Simulation summary

Within DFT-PBEsol, ScTi₂Co₃ in P4/mmm, no. 123 is found to have a softest optical mode frequency at q = 0 (negative if unstable) of 98.93 cm^-1.
A (100) slab of Bi₂O₂Se in C2/c, no. 15 (8.3-Å-thick slab) was studied in DFT-HSE06, where its γ_surf equals 0.12 J/m2.
A (112̄0) slab of Rb₂MgFeH₆ in P3̄m1, no. 164 (9.0-Å-thick slab) was studied in LAK (remark: doubtful: it includes the strain energy of another functional's geometry), where its γ_surf equals 0.41 J/m2.
Pb substituting for In (10-fold site) in Sr3In11 in C2/m (1 in 22) was studied in DFT-HSE06, where its DOS near EF (about ±0.4 eV) equals 0.341 states/eV per atom.
BaSiF₆ in Fm3̄m, no. 225 was studied in DFT (LDA), where its average ε∞ equals 1.809, its orientationally averaged refractive index in the long-wavelength limit equals 1.345 and its ne − no equals 0.000.
Hf3NbAl2C2 in P3m1 was studied in MACE-MPA-0 (machine-learned potential), where its Voigt–Reuss–Hill shear modulus equals 92.09 GPa, its Hill Young's modulus EH equals 228.7 GPa, its elastic stiffness c11 equals 269.6 GPa, its elastic stiffness c12 equals 87.08 GPa, its elastic stiffness c13 equals 89.79 GPa and its elastic stiffness c33 equals 257.2 GPa.
Within DFT-PBEsol, a neutral aluminum monovacancy in Zr₃Ir₂RhAl₃ in P31m, no. 157 (27-atom simulation cell) is found to have a DOS near EF (about ±0.4 eV) of 0.599 states/eV per atom.
TaSeS in Pm, no. 6 was studied in r2SCAN+rVV10 (remark: doubtful: the cells may differ in a second way, such as a distortion that only some of them made, so their differences needn't come from the stated change), where its DOS near EF (about ±0.4 eV) equals 0.494 states/eV per atom.
Within PBEsol+DMFT, ScTiSi in P4/nmm is found to have a largest persistent d-electron local moment in the paramagnet of 0.275 μB, a largest instantaneous d-shell magnetic moment of 1.657 μB and an effective mass enhancement of 1.195.
Within HSEsol, a (100) slab of Na₄TlI₅ in Immm, no. 71 (9.1-Å-thick slab) is found to have an EA of 2.00 eV.
Within DFT-PBEsol, a neutral C interstitial in CaCu12 in C2/m (26-atom cell) is found to have a DOS near EF (about ±0.4 eV) of 0.344 states/eV per atom.
Within AM05, the (11-20) surface of CaAuP in P63/mmc (6.3 Å film) (remark: doubtful: it includes the strain energy of another functional's geometry) is found to have a γ_surf of 1.09 J/m2.
Within BEEF-vdW, Sc₅Cu₄Al in P4/mmm, no. 123 is found to have a DOS near EF (about ±0.2 eV) of 0.711 states/eV per atom.
Within TPSSh, a neutral selenium monovacancy (next to 2 V) in CsVSe₃ in C222₁, no. 20 (40-atom simulation cell) (remark: doubtful) is found to have a calculated largest spacing between adjacent energy levels near the Fermi level of 0.271 eV and a calculated energy gap between occupied and unoccupied states of 0.271 eV.
Within HSE06+D3(BJ), a freestanding sheet of NpSeO₅ in P2₁/m, no. 11 (2-layer slab) (remark: doubtful: the result may owe much to the strain of another method's geometry) is found to have an EA of 4.63 eV.
BaSr₇Pb₂Te₁₀ in Amm2, no. 38 was studied in DFT-HSE06, where its crystallographic density Dx equals 5.382 g/cc, its average nearest-neighbour interatomic distance equals 3.315 Å, its lattice parameter a equals 6.701 Å, its lattice constant b equals 6.701 Å, its lattice constant c equals 33.54 Å and its average bond length from Sr to its 6 closest atoms equals 3.353 Å.
A (112̄0) slab of InAl₄AsSb₄ in R3m, no. 160 (6.5-Å-thick slab) was studied in DFT-r2SCAN, where its EA equals 4.75 eV.
Within r2SCAN+SOC, the (100) surface of BaZnO2 in Pnma (11.9 Å film) is found to have a calculated band-gap energy of 1.73 eV.
Sn substituting for Zr in c-Zr3N4 in I-43d (1 in 12) was studied in PET-OMAD-S+D3(BJ) (machine-learned potential), where its substitution energy E_sub equals 5.67 eV.
A (110) slab of Ni₃Cu in P4/mmm, no. 123 (5.2-Å-thick slab) was studied in vdW-DF-cx, where its DOS near EF (about ±0.2 eV) equals 1.637 states/eV per atom, its spin polarization near the Fermi level equals -76.64 % and its maximum local spin moment equals 0.736 μB.
Within SevenNet-l3i5 (machine-learned potential), the (010) surface of TiCo in Pnma (10.2 Å film) is found to have a γ_surf of 1.65 J/m2.
Ga₂AlP₂Sb in Cm, no. 8 was studied in TASK, where its me* equals 0.26 m_0.
Ti₂ZrMoSeS₇ in Cm, no. 8 was studied in rVV10, where its DOS near EF (about ±0.4 eV) equals 0.431 states/eV per atom, its spin polarization near the Fermi level equals 29.22 %, its maximum local spin moment equals 1.050 μB and its mixing energy relative to Ti₂ZrMoSe₈ and Ti₂ZrMoS₈ in the C2/m structure equals -1.354 meV atom⁻¹.
Within MACE-MPA-0+D3(BJ) (machine-learned potential), Zn2BiSbN4 in Pmn21 is found to have a Voigt–Reuss–Hill shear modulus of 36.53 GPa, a Hill Young's modulus EH of 99.98 GPa, a highest Gamma-point phonon wavenumber of the calculated cell of 605.0 cm^-1, an isotropic Poisson ratio (VRH) of 0.368, a polycrystalline longitudinal sound velocity of 4.888 km s⁻¹ and a vt (polycrystal) of 2.231 km s⁻¹.
Sc₄CSeS₂ in Cmmm, no. 65 was studied in HISS, where its cell volume per atom equals 16.9 Å^3/atom.
A neutral Co vacancy (next to 7 Al, 6 Co and 1 Nb) in NbCo6Al5 in Cmmm (36-atom cell) was studied in DFT-PBEsol, where its mean radial displacement of the defect's first coordination shell (positive outward) equals -0.019 Å and its greatest distance moved by any host atom equals 0.099 Å.
A neutral Se-on-Ag antisite in RaAg2SnSe4 in I222 (32-atom cell, from the pure elements) was studied in PET-MAD-S 1.6 (machine-learned potential), where its energy of formation equals 0.90 eV.
Within PET-OMAD-S (machine-learned potential), an indium-for-aluminum substitution in Ag₄Zn₂Al in Cmmm, no. 65 (1 in every 4 substituted) is found to have a substitution energy E_sub of 0.34 eV.
A (001) slab of Au₃CuIn in P2₁/c, no. 14 (4.2-Å-thick slab) was studied in DFT-HSE06, where its calculated band-gap energy equals 0.00 eV.
A (110) slab of La₃AuS₆ in P1̄, no. 2 (3.6-Å-thick slab) was studied in EV93, where its EA equals 3.69 eV.
Within BEEF-vdW, a (110) slab of WIr₅Al₄ in P4/mmm, no. 123 (8.2-Å-thick slab) is found to have a vacuum work function of 5.20 eV.
Within DFT-PBEsol, a neutral O vacancy (site 2 of 3) in BaTiO3 in C2/m (30-atom cell) is found to have a calculated largest spacing between adjacent energy levels near the Fermi level of 2.538 eV and a calculated energy gap between occupied and unoccupied states of 0.821 eV. Experiment gives undoped BaTiO3 (tetragonal perovskite) a band gap of 3.2 eV (approximate value).